formula & symmetry & system & method & remark & result \\
\hline
amorphous Si3N4 substrate covered with NH2 at 4.3 per nm² and NH at 4.3 per nm² & - & etch step (*N)SiF3 + H2O(g) → *NH + SiF3(OH)(g) (H2O breaking the last Si-N back bond; once the site has reacted with 2 HF), Si site with initial Si-F bond lengths of 1.58, 1.58 and 1.58 Å and Si-N of 1.67 Å, cleavage of the 1.67 Å bond, 1.16 nm² surface cell & RPBE//r²SCAN+rVV10 & not checked against measurements; its edge-sharing tetrahedra may be unusually reactive; one patch of a glass that a learned potential made; one site of one small amorphous model; the surface is metastable, as it has a lower form & overall reaction energy (isolated reactants to isolated products) -0.16 eV; reaction energy from separated reactants to adsorbed products -0.46 eV; energy required to desorb the volatile reaction product 0.30 eV \\
W(CO)6 adsorbed on bare θ-TaN(0001), ending in Ta & - & coverage 1.12 per nm², intact & r²SCAN+rVV10 & the surface is metastable, as it has a lower form & surface distortion energy 0.47 eV; adsorbate contribution to the deformation energy 13.67 eV; interaction energy between the distorted adsorbate and distorted surface -22.71 eV; change in nonlocal dispersion energy on adsorption -1.22 eV \\
HfO2 & Pca21 & F on O's site next to Mg on Hf's site, charge 0, spin 1/2, on the O site with 3 Hf at a mean 2.10 Å, about C1 symmetry, nucleus: O with 1 Mg at 2.10 Å and 2 Hf at 2.24 to 2.27 Å, with the most spin & HSE06 & this charge is never the stable one; the electron may be partly the host's own & ¹⁷O HFC principal value A_ii (lowest in magnitude) 78.2 MHz; principal component of A(¹⁷O) with the second-largest magnitude 79.5 MHz; ¹⁷O principal hyperfine coupling constant (largest in magnitude) -299 MHz; core correction A_1c to the ¹⁷O Fermi-contact hyperfine coupling 107 MHz \\
an intermediate of the gas-phase reaction CoCp2 + Si(OCH3)(OSiH3)3 → Co(CH3O)Cp + Si(OSiH3)3(cyclo[CHCHCHCHCH]) & - & doublet, with both the old and the new bonds; second reactant: a molecular model of a methoxy group; surface modeled: silica & PW6B95-D3(BJ)//ωB97X-D3(BJ) & not checked against measurements & H − H(separated reactants) at 298 K 130.5 kJ/mol \\
polar orthorhombic (Pca21) ZrO2 & - & (011) film at +1% biaxial strain, uniform polarization reversal with oxygen crossing the cation planes, through Pbcm & r²SCAN+rVV10 & - & average displacement of the anions with respect to the cations 0.715 Å; effective charge per anion over the polarization reversal path -2.03 e \\
hydroxylated β-Ga2O3(010) surface with 5.8 terminal and 5.8 bridging OH groups per nm² & - & C atom (in CH3Ga; bonded to 3 H and Ga) of the adsorbed product of the step O-H* + O-GaMe2* → (O)2GaMe* + CH4 (earlier: GaMe3 binds at O-H and loses Me as CH4), surface coverage 0.73 nm⁻² & HSE06 ΔSCF on r²SCAN+rVV10 geometries & its lab check passed, but had no case like this; the product may have lower forms & C 1s binding energy (referenced to the vacuum level of the adsorbate-free surface, calibrated to one measured line) 288.55 eV \\
Mo3Si & Pm-3n & Cr3Si-type structure, in tension along [100], other stresses relaxed & PBEsol & not checked against measurements; in r2SCAN an instability sets in before the peak & engineering strain at the peak of the tensile stress–strain curve 32.5 % \\
amorphous Si2N2O & - & reaction Si-N + HCl → Si-Cl + H-N of one molecule with one Si-N bond, at one 1.72 Å bond picked for a low transition state, with the attacked Si bonded to 1 O and 3 N, and the leaving N to 3 Si at angles of 87° and 122° to the bond & rev-vdW-DF2 on r²SCAN+rVV10 geometries & the same calculation in r2SCAN+rVV10 missed its lab check on reaction energies; a learned potential made the glass; the attacked bond doesn't fully break & ΔE_r with respect to the isolated gas molecule and the empty glass host (exothermic if < 0) 0.13 eV \\
SiC (silicon carbide) & F-43m & N_Si at the perfect screw dislocation, Burgers vector 1/2⟨110⟩, line along ⟨110⟩, core structure: glide set, reconstructed with a double period, one defect per 12.3 Å of line & HSE06 on r²SCAN geometries & not checked against measurements & ε(0/-1) − E_VBM in the bulk 2.19 eV \\
protolytic elimination of HI from SiH2FI + HF to form SiH2F2 in the gas phase & - & - & r²SCAN-D4//ωB97X-D3(BJ) & the same calculation in ωB97M-V missed its lab check on activation energies & ΔH‡(298 K) relative to separated reactants on the singlet surface 70.2 kJ/mol \\
rutile tin dioxide & P42/mnm & O-site N next to O-site N, charge -1, Cs but nearly C2h symmetry, atom: the defect's N with the shorter distance to its nearest Sn, with 3 Sn as neighbours & r2SCAN & - & Einstein wavenumber ν̃_E in the stiffest direction with the remaining atoms held fixed 794 cm^-1; single-atom vibrational frequency along the axis of intermediate stiffness with all other atoms frozen 641 cm^-1; ν̃_E (softest axis, all other atoms fixed) 283 cm^-1 \\
amorphous In-Ga oxide (In:Ga = 2:1) & - & O atom (bonded to 3 In; 3.31 Å from the defect) at an O vacancy holding one H (charge +1; as H on metal; the missing O was bonded to 1 In and 2 Ga; nearest metals In at 1.6 Å, Ga at 1.9 Å, Ga at 3.2 Å, In at 3.2 Å and Ga at 3.3 Å) & LAK on r²SCAN geometries & such values missed their lab check; a learned potential made the glass; includes a lasting rearrangement of the glass & C_Q (e²qQ/h) of ¹⁷O 4.84 MHz \\
GaP (gallium phosphide) & - & antisite Ga on the P sublattice, charge +1, spin 3/2, about Td symmetry, nucleus: P with 4 Ga at 2.35 to 2.36 Å, 7.72 Å from the atom with the most spin, mean of 12 alike & r²SCAN on HSE06 geometries & the ground state is unsure; the isotropic part lacks core polarization & A_iso(³¹P) 8.33 MHz; axial hyperfine parameter b of phosphorus-31 (with A∥ = a + 2b) 2.10 MHz \\
amorphous InGaZnO4 & - & O atom (of a hydroxyl; neighbours In at 2.21 Å (which has 6 O), In at 2.22 Å (6 O), Ga at 2.23 Å (5 O); H at 0.965 Å; 0.96 Å from the defect) at interstitial H (charge +1; as a hydroxyl; nearest metals Ga at 2.6 Å, In at 2.7 Å, In at 2.7 Å, Ga at 3.0 Å and Zn at 3.4 Å) & LAK on r²SCAN geometries & such values missed their lab check; a learned potential made the glass; includes a lasting rearrangement of the glass & C_Q (e²qQ/h) of ¹⁷O -6.98 MHz; η (EFG) 0.27 \\
amorphous SiO2 with 1.4 free OH per nm² & - & etch step (*O)2SiF2 + HF(g) + NH3(g) → (*O)SiF3 + *OH + NH3(g) (HF breaking the Si-O back bond, with NH3 as the proton's relay; once the site has reacted with 1 HF), at the Si that starts bonded to F at 1.58, F at 1.58, O at 1.59 and O at 1.61 Å, whose 1.59 Å bond breaks, 1.45 nm² cell & HSE06-D3(BJ)//r²SCAN+rVV10 with a ωB97M-V cluster correction & r2SCAN+rVV10 missed its lab check on barriers; a barrierless path may exist; one patch of a glass that a learned potential made; one site of one small amorphous model; other bonds change too; the saddle may be that of another motion; the surface is metastable, as it has a lower form & E_act (from an intermediate) 0.70 eV; E(TS) − E(separated reactants) -0.83 eV \\
In-Ga-Zn oxide (amorphous, 3:2:1 metal atomic ratio) & - & O atom (bonded to 2 In, 1 Ga and 1 Zn at 1.94 to 2.13 Å), defect-free, melt-quenched sample 7 & HSE06 on r²SCAN geometries & such values missed their lab check; a learned potential made the glass & C_Q (e²qQ/h) of ¹⁷O 2.91 MHz \\
GeSe2 with an amorphous structure & - & one CO2 molecule, at the minimum-energy site of one simulation cell, centre 3.15 Å from the closest atom of the guest-free glass, closest contact C···Se = 3.34 Å & r²SCAN+rVV10 & not checked against measurements; a learned potential made the glass & incorporation energy relative to the isolated gas species (negative if bound) -0.37 eV; zero-point energy correction to the solution energy 0.02 eV \\
nonpolar orthorhombic Pbcn polymorph of HfO2 at an Be cation fraction of 3.12% and a compensating O-vacancy site fraction of 1.56% & - & polar-phase (111) in-plane lattice, ε_∥ = +2%, this phase in its lowest-energy epitaxial orientation, single quasirandom Hf31BeO63 supercell & r2SCAN & not checked against measurements & energy referenced to the polar Pca21 film 16.8 meV per formula unit \\
the reaction Ir(cod)(Cp)* + O* → Ir(cyclo[CCH2CH2CHCHCH2CH2CH])(Cp)* + OH* on Ir(211) & - & cod: 1,5-cyclooctadiene & harmonic transition-state theory on rev-vdW-DF2 & this method missed its lab check on barriers; the barrier may be far too high, as the path may not begin at the reactant's lowest pose & log10(k_rev/s⁻¹) at 300 °C, per site at unit coverages -16.7 \\
polar orthorhombic (Pca21) HfO2 with Sr on 6.25% of the cation sites and Mo on 6.25% of the cation sites & - & stress-free, one quasi-random Hf28Sr2Mo2O64 cell, single domain, axis 1 the long one and 3 along the polarization as counted from fluorite & HSE06 & not checked against measurements; uncertain, as one strain is very soft & d33 -4.1 pm/V; d31 -19.1 pm/V; d32 -2.3 pm/V; d15 -12.1 pm/V; d24 6.8 pm/V \\
H/Ag(111) with 4.6 H atoms nm⁻² adsorbed on the originally clean surface & - & 0.86 nm² supercell & r²SCAN+rVV10 & - & avg. Bader partial charge prior to modification, surface Ag binding 1 added H -0.02 e; final-state mean Bader charge of surface silver bonded to 1 added H 0.06 e; mean d(Ag–Ag) of intact back bonds, pre-modification, surface Ag receiving 1 added H 2.881 Å; ⟨d(Ag–Ag)⟩ of the intact back bonds after modification for surface Ag bonded to 1 of the added H atoms 2.887 Å \\
aqueous SiF3-Ge(GeH3)3 + OH⁻ reaction (Si–Ge cleavage, SiGe cluster model) & - & 3 additional explicit water molecules, 1 M etchant, associative mechanism & ωB97M-V/SMD//B3LYP-D4 & this method missed its lab check; no saddle was found, so a constrained structure stands in for it & electronic energy of the first saddle point (Si–O bond making with H transfer) relative to the separated-reactant asymptote -24.9 kJ/mol \\
rutile-type TiO2 with 1 Sb on the Ti sublattice and 1 N on the O sublattice per 16-formula-unit cell & - & lowest-energy configuration found, zero stress, Fmm2, ideal rutile axes a ≤ b & LDA & the same calculation in PBEsol on the r2SCAN+rVV10 structure missed its lab check & optical dielectric constant ε_opt (E ∥ a) 7.21; high-frequency dielectric constant along b 7.21; ε_∞ (E ∥ c) 8.70 \\
rutile-phase GeO2 (space group P42/mnm) with 4.17% of the Ge atoms replaced by Nb (1.5×10²¹ cm⁻³) & - & periodic neutral impurities, r2SCAN lattice of the undoped host, spin-orbit coupling neglected & r2SCAN & not checked against measurements; other states lie between the host-like edges & calculated dopant-induced band-gap change ΔE_g between host-derived band edges 0.231 eV \\
initially bare α-Al2O3(1-102) with 0.8 × 10¹⁴ O atoms/cm² each replaced by 2 Br & - & 1.22 nm² supercell & HSE06//r²SCAN+rVV10 & - & E_VBM − E_vac for the upper half of the slab -7.11 eV; vacuum-referenced CBM projected on the upper half of the slab -2.19 eV \\
HfO2/SiO2/Si(001) & - & Si atom (bonded to 1 O at 1.69 Å and 3 Si at 2.34 to 2.54 Å; 1.3 Å from the defect's centre; 0.5 Å into the Si from the Si/SiO2 interface at the channel's lower face) at an O vacancy (charge 0; 0.2 Å into the Si from the Si/SiO2 interface at the channel's lower face) in a stack & HSE06 ΔSCF & atoms' shifts narrowly missed their lab check; one small model of the interface; the frozen core made Si's shifts 12% too large in test molecules & Si 2p XPS chemical shift from the mean binding energy inside the defect-free silicon 1.25 eV \\
elementary reaction CH3C(CH3)CH3* → CH3C(CH2)CH3* + H* on Si-terminated WSi2(112) (tetragonal phase) at a preadsorbed Si coverage of 14.5 nm⁻² & - & supercell area of 1.24 nm² & RPBE//rev-vdW-DF2 & the surface itself rearranges; an adsorbed state may be short-lived; the layer rearranges into a lower form than its reference; the search may have missed a lower arrangement of the layer & activation energy of the reverse reaction from the separately adsorbed products 2.10 eV \\
RuO4 on Si(100)-(2×1) with each dimer atom capped by a single F & - & coverage 0.85 per nm², reacted: split into RuO2 (on Si) and 2 × O (on Si), 2 Ru-O bonds opened & rev-vdW-DF2//r²SCAN+rVV10 & not checked against measurements; other products may be lower & reactive adsorption energy from the gas (negative if exothermic) -6.82 eV \\
interstitial H near the interface of pseudomorphic Al0.5Ga0.5N on GaN(0001) & - & 6.3 Å into the Al0.5Ga0.5N from interface 1, the Ga face, (0001), of GaN against Al0.5Ga0.5N, bonded to 1 Ga + 1 N at charge +1, bonded to 1 Al + 2 Ga at charge -1, Fermi level at the VBM of GaN, against H2 molecules & HSE06 & one site in one model; the H stays a proton, with its electrons on the stack's own atoms; not checked against measurements & E^f (q = 0) 2.97 eV \\
H:Si0.5Ge0.5(100)-(2×1) with both atoms of every dimer singly H-terminated & - & C atom (in C2H6In; bonded to 3 H and In; one of 2 alike) of the adsorbed product of the step Si-H* + InMe3 → Si-InMe2* + CH4, surface coverage 0.82 nm⁻² & PBEsol ΔSCF on r²SCAN+rVV10 geometries & not checked against measurements; one random arrangement of the alloy; the product may have lower forms & C 1s binding energy shift with respect to C bound to 3 H and one In in gaseous trimethylindium -1.26 eV \\
ZnTe (zinc telluride) & - & Zn-site C, charge state 0, 1×10²⁰ defects per cm³ & HSE06 (partly with r²SCAN force constants) + T-matrix and Boltzmann transport & the same calculation in r2SCAN missed its lab check; from a small supercell, whose images affect the defect strongly & LTC at 300 K with a 20 nm boundary MFP 2.33 W/(m K); LTC at 300 K with a 100 nm boundary MFP 4.28 W/(m K); LTC at 300 K with a 1000 nm boundary MFP 7.17 W/(m K) \\
amorphous In2O3 & - & O atom (bonded to 4 In; 3.54 Å from the defect) at two interstitial H from a split H2 (charge 0; as one H on metal and a hydroxyl; the metals nearest to either H are In at 1.7 Å, In at 2.7 Å, In at 2.8 Å, In at 2.9 Å and In at 3.2 Å) & LAK on r²SCAN geometries & such values missed their lab check; a learned potential made the glass; includes a lasting rearrangement of the glass & C_Q (e²qQ/h) of ¹⁷O 2.26 MHz \\